Calculated properties

W3Al in P4/mmm was studied in RPA@r2SCAN, where its formation energy equals 0.15 eV per atom.
Within GGA-PBEsol, Ba2CaTe3 in P-3m1 is found to have an elastic Debye temperature of 191.9 K.